[revPBE] Co2PtPdNi8 (space group No. 6): net magnetic moment μ = 0.8 μ_B/atom
[PET-OMat-S (machine-learned potential)] RbKLa2Te4 (space group No. 12): mean atomic volume = 41 Å3/atom
[GGA-PBEsol] GeSiO4 (space group Pmn21), (100) surface, 8.4 Å film: IP = 6.9 eV
[GGA-PBEsol] CdZnS2 (space group No. 36), antimony atom occupying a cadmium lattice site, (10-10) biaxial strain ε∥ = -2% (ordered-cell indexing), 25% Sb: mean dopant-site bond length (CN = 4) = 2.746 Å, change in cell volume per atom = 0.492 %
[GGA-PBE] LaAgO2 (space group No. 166), neutral vacancy on the oxygen sublattice, periodic cell with 28 atoms: maximum change in position of a host atom = 0.411 Å
[SCAN] Ta2NbWC4 (space group No. 156), bismuth atom occupying a tantalum lattice site (site 2 of 2), 1 out of 8: DOS within ~0.4 eV of EF = 0.252 states/eV per atom
[GGA-PBE] In2BP2As (space group No. 119), neutral indium on the arsenic site, periodic cell with 30 atoms (remark: doubtful): DOS within ~0.4 eV of EF = 0.233 states/eV per atom
[PW91] Cu2Al3 (space group No. 164), (0001)-oriented surface, 15.0 Å slab: vacuum work function = 4.3 eV
[r²SCAN] PtAgCuZn (space group No. 25), neutral silver on the zinc site, periodic cell with 32 atoms: average outward breathing displacement of the defect's nearest neighbours = 0.032 Å, maximum change in position of a host atom = 0.150 Å
[GGA-PBE] NbWS4, vanadium atom occupying a niobium lattice site in a sheet, 1 out of 6: DOS within ~0.4 eV of EF = 0.435 states/eV per atom
[GGA-PBE] ZnHfSb2 (space group No. 160), (11-20)-oriented surface, 4.5 Å slab: IP = 5.0 eV
[GGA-PBE] LiCaIrH6 (space group No. 216), zinc atom occupying a lithium lattice site, 1 out of 4: unit-cell edge length a = 7.063 Å, mean dopant-site bond length (CN = 12) = 2.485 Å, change in cell volume per atom = 1.438 %